HfFe4Ge2(100) in P42/mnm, no. 136, t_film = 6.9 Å / HSE06 / total magnetic moment per atom 1.60 Bohr magnetons per atom
platinum ditelluride in P-3m1, no. 164, substitutional rhenium on the platinum site (Re_Pt), 1/9 substitution / PBEsol / energy of substitution 2.13 eV
Cu2ZrF8 in I422, no. 97 / PBEsol (remark: doubtful: two programs disagree under PBEsol) / calculated VBM–CBM gap 0.89 eV
Nb4Cu3 in Cmmm, no. 65, substitutional tantalum on the niobium site (Ta_Nb) (15-fold site), 1/16 substitution / optPBE-vdW / near-Fermi-level density of states (DOS, window half-width ≈ 0.4 eV) 0.906 states/eV per atom
Cu3AsS4 in Pmn21, no. 31, substitutional tellurium on the sulfur site (Te_S) (site 2 of 3), 1/16 substitution / PET-OMAD-S (machine-learned potential) / energy of substitution 0.86 eV
TaNbVW, (110)-oriented slab, ca. 11 Å thick, outermost niobium exchanged for titanium / r2SCAN / near-Fermi-level density of states (DOS, window half-width ≈ 0.2 eV) 1.352 states/eV per atom
Fe4Co3Pd(110) in I41/amd, no. 141, t_film = 4.1 Å / r2SCAN / surface energy σ 2.21 J/m²
SrPdGa2(11-20) in R-3m, no. 166, t_film = 8.6 Å / PET-MAD-S 1.6 (machine-learned potential) / surface energy σ 0.96 J/m²
Mg5Rh2Pt in Pbam, neutral Mg vacancy (13-fold site), 32-atom cell, from the pure elements / HSE06 (remark: doubtful: it includes the strain energy of another functional's geometry) / defect formation enthalpy ΔH_f 2.34 eV
SrLaAuGe in F-43m, no. 216, neutral nitrogen interstitial (N_i), supercell size: 32 atoms / PBEsol / near-Fermi-level density of states (DOS, window half-width ≈ 0.4 eV) 0.334 states/eV per atom
TiMo11(010) in Cmmm, no. 65, t_film = 13.2 Å / HSE06 / calculated VBM–CBM gap 0.00 eV
zinc-blende GaN in F-43m, Sb substituting for Ga, 1 in 16 / GLLB-SC (remark: doubtful) / calculated largest energy gap near the Fermi level 1.452 eV; vs experiment: undoped GaN (zincblende, F-43m): band gap = 3.3 eV (0 K, direct)
Mg3PtAl3Ge2(10-10) in P-62m, no. 189, t_film = 11.7 Å / LDA (remark: doubtful) / electron work function 4.04 eV
B1 magnesium monoxide, substitutional tin on the magnesium site (Sn_Mg), 1/16 substitution / r2SCAN / unit cell dimension a 4.278 angstrom / mean dopant–neighbour distance over the 6 closest atoms 2.313 angstrom / change in average atomic volume 6.105 %
SrY2Sn9 in P4/mmm, no. 123, neutral tin vacancy (V_Sn) (site 3 of 4), supercell size: 24 atoms, reference: pure elements / r2SCAN (remark: doubtful) / defect formation enthalpy ΔH_f 0.54 eV
WAlN2 in P3m1, no. 156, neutral aluminum vacancy (V_Al) (site 1 of 2), supercell size: 32 atoms / HSE03 / near-Fermi-level density of states (DOS, window half-width ≈ 0.4 eV) 0.232 states/eV per atom